Computed values

When a (0001) slab of NbMo2 (P-3m1) (14.0 Å film) is calculated with revPBE (remark: doubtful: it includes the strain energy of another functional's geometry), the E_surf is 3.0 J/m².
When the (101) surface of β-MoGe2 (I4/mmm) (6.2 Å film) is calculated with DFT (PBE), the E_surf is 1.6 J/m².
We ran vdW-DF-cx on a (001) slab of In (I4/mmm) (11.2 Å film) (remark: doubtful: it includes the strain energy of another functional's geometry) and found that its E_surf is 0.6 J/m². Measurements on In (I4/mmm) find a mean surface energy of 0.63 J/m² (generally measured just below the melting point).
When the (110) surface of B2 CoTi (Pm-3m) (8.4 Å film) is calculated with PET-OMat-S (machine-learned potential), the E_surf is 1.7 J/m².
We ran MACE-MPA-0 (machine-learned potential) on a (11-20) slab of ordered Ga0.5Al0.5As0.5Sb0.5 (P3m1) (6.2 Å film) and found that its E_surf is 0.4 J/m².
We ran PET-OMat-S (machine-learned potential) on a (110) slab of ordered Ga0.5Al0.5P (I-42d) (9.6 Å film) and found that its E_surf is 0.8 J/m².
We ran DFT (PBE) on a (10-10) slab of ordered Ga0.5In0.5N (R-3m) (4.5 Å film) (remark: doubtful: it includes the strain energy of another functional's geometry) and found that its E_surf is 1.3 J/m².
We ran PET-OMAD-S (machine-learned potential) on a (010) slab of Nb3V2N5 (Amm2) (7.1 Å film) and found that its E_surf is 3.0 J/m².
When a (001) slab of NbW2 (I4/mmm) (9.7 Å film) is calculated with DFT (PBE), the E_surf is 4.3 J/m².
We ran r2SCAN meta-GGA on the (110) surface of LaSO (Cmce) (13.4 Å film) and found that its E_surf is 1.0 J/m².
We ran PET-OMat-S (machine-learned potential) on a (010) slab of In2GaP3 (Imm2) (18.2 Å film) and found that its E_surf is 0.6 J/m².
We ran DFT (PBEsol) on the (100) surface of Ni3Fe (I4/mmm) (3.5 Å film) and found that its E_surf is 2.7 J/m².
When a (11-20) slab of NaMoO2 (R-3m) (7.1 Å film) is calculated with DFT (PBEsol), the E_surf is 1.3 J/m².
We ran DFT (PBE) on a (11-20) slab of ordered SnSe0.5Te0.5 (R-3m) (6.5 Å film) (remark: doubtful: it includes the strain energy of another functional's geometry) and found that its E_surf is 0.4 J/m².
We ran r2SCAN+rVV10 on a (001) slab of B20 RuGe (P2_13) (7.2 Å film) (remark: doubtful: it includes the strain energy of another functional's geometry) and found that its E_surf is 2.1 J/m².
We ran PET-MAD-S 1.6 (machine-learned potential) on a (100) slab of FeB-type HfSi (Pnma) (10.2 Å film) and found that its E_surf is 2.7 J/m².
We ran DFT (PBE) on a (101) slab of theta-Al2Cu (I4/mcm) (7.6 Å film) and found that its E_surf is 1.1 J/m².
When the (010) surface of InGaAlP3 (Cm) (5.9 Å film) is calculated with r2SCAN+D3(BJ) (remark: doubtful: it includes the strain energy of another functional's geometry), the E_surf is 1.1 J/m².
We ran SevenNet-0 (machine-learned potential) on a (11-20) slab of wurtzite BeTe (12.0 Å film) and found that its E_surf is 0.4 J/m².
We ran PET-OMat-S (machine-learned potential) on a (100) slab of WNb (Cmmm) (9.6 Å film) and found that its E_surf is 3.1 J/m².
We ran DFT (PBE) on a (11-20) slab of HfMoN2 (P-6m2) (8.8 Å film) (remark: doubtful: it includes the strain energy of another functional's geometry) and found that its E_surf is 2.2 J/m².
We ran DFT (PBE) on the (10-10) surface of YAuSn (P63mc) (16.3 Å film) and found that its E_surf is 1.2 J/m².
When the (110) surface of LiAgTe (F-43m) (9.2 Å film) is calculated with DFT (PBEsol), the E_surf is 0.3 J/m².
We ran optB88-vdW on a (100) slab of Ga2AlSbAs2 (I-4m2) (4.1 Å film) (remark: doubtful: it includes the strain energy of another functional's geometry) and found that its E_surf is 0.6 J/m².
We ran optB86b-vdW on a (001) slab of HfTa2Ge2Si4 (C222) (20.1 Å film) (remark: doubtful: it includes the strain energy of another functional's geometry) and found that its E_surf is 2.7 J/m².
When a (100) slab of TiGeSi (Fdd2) (6.2 Å film) is calculated with SevenNet-0 (machine-learned potential), the E_surf is 1.3 J/m².
We ran PET-MAD-S 1.6+D3(BJ) (machine-learned potential) on a (110) slab of rutile (TiO2) (9.7 Å film) and found that its E_surf is 1.2 J/m². Experimentally, TiO2 (rutile, P42/mnm) has a mean surface energy of 2.2 J/m² (anhydrous surface).
When the (001) surface of CsGaS2-mC16 (C2/c) (11.0 Å film) is calculated with DFT (PBE), the E_surf is 0.4 J/m².
We ran r2SCAN meta-GGA on the (010) surface of Li3Al2GaO6 (C2/m) (8.5 Å film) and found that its E_surf is 2.2 J/m².
When a (001) slab of AgCu6 (C2/m) (17.2 Å film) is calculated with DFT-LDA (remark: doubtful: it includes the strain energy of another functional's geometry), the E_surf is 2.6 J/m².
When the (11-20) surface of In2AlNSb2 (P3m1) (6.2 Å film) is calculated with DFT (PBEsol), the E_surf is 0.3 J/m².
We ran PET-MAD-S 1.6 (machine-learned potential) on a (010) slab of IrCuGe2 (Pnnm) (13.1 Å film) and found that its E_surf is 1.2 J/m².